Calculated properties

With r2SCAN, we obtain for the (101) face of tetragonal BaSrZn (I4mm, #107) (top layer Sr, then Ba) a WF of 2.69 eV.